Calculated properties

| Crystal | Case | Functional | Remark | Infrared intensity per cell for polarization perpendicular to the surface [km/mol] |
|---|---|---|---|---|
| α-cristobalite SiO2(101) surface with 4.9 single silanol groups per nm² | band of the O-H stretch of OH bonded to Si (2 modes per cell) at the reacting site before the step O-H* + Si(nPr)Cl3 → O-Si(nPr)Cl2* + HCl, 1.6 nm² cell | PBEsol | not checked against measurements | 3.4 |
| otherwise H-passivated (111) surface of Si | band of the symmetric Si-Cl stretch of Cl bonded to Si (mixed with the Si-Si stretch of SiH bonded to two Cl and Si; one mode per cell) at the reacting site after the step SiH2Cl2(g) → SiHCl2* + H* (at two neighbouring top atoms (bare Si and bare Si)), 1.2 nm² cell | rev-vdW-DF2 | not checked against measurements; the product may have lower forms | 19 |
| β-Si3N4(0001) with NH2 and NH coverages of 6.0 and 6.0 nm⁻² | band of the wag of NH2 bonded to Hf and Si (mixed with the twist of NH2 bonded to Hf and Si; the higher in wavenumber of 2 such; one mode per cell) at the reacting site after the step N-HfCl3* + NH3 → N-HfCl2(NH2)* + HCl (earlier: HfCl4 binds at N-H and loses Cl as HCl), 1.5 nm² cell | rev-vdW-DF2 | not checked against measurements; the product may have lower forms | 15 |